DFT results

Formula & Method & new Ni–S bond length in the first product [angstrom] & Ni–S Mayer bond order in the first product (new bond) & Hirshfeld partial charge on the Ni atom of the first product [e] & r_H–C (new bond in product 2) [angstrom] & Mayer bond index for the H-C bond formed in the second product \\
\hline
the gas-phase protolysis Ni(CH2CHCH2)2 + CH3SH → Ni(CH2CHCH2)(CH3S) + CH3CHCH2 & ωB97X-D3(BJ) & 2.11 & 0.85 & 0.08 & 1.10 & 0.96 \\